DFT results

* interstitial H near the interface of SiO2 on relaxed Si0.25Ge0.75(001), 5.7 Å into the amorphous SiO2 from interface 2, bonded to 1 O at charge +1, bonded to 1 Si at charge -1: HSE06 (remark: one site in one model; this method missed its lab check) a_iso (1H, atom with the most spin, q = 0) 1467.8 MHz
* interstitial H near the SiO2/Al0.25Ga0.75N interfaces on both polar faces, 4.8 Å into the Al0.25Ga0.75N from interface 2, the N face, (000-1), of Al0.25Ga0.75N against SiO2, bonded to 1 N at charge +1, bonded to 3 Al at charge -1: HSE06 (remark: one site in one model; this method missed its lab check) a_iso (1H, atom with the most spin, q = 0) 1111.3 MHz